amorphous InGaZnO$_4$ quenched at 270 K/ps, Zn atom (bonded to 5 O; 1.57 Å from the defect) at an O vacancy (charge +2; the missing O was bonded to 2 In and 2 Zn; nearest metals Zn at 1.6 Å, Zn at 1.9 Å, In at 2.5 Å, In at 2.6 Å and Ga at 3.0 Å) / r²SCAN (remark: such values missed their lab check; a learned potential made the glass; includes a lasting rearrangement of the glass) / electric quadrupole interaction constant C_Q(⁶⁷Zn) 24.1 MHz / EFG tensor asymmetry 0.62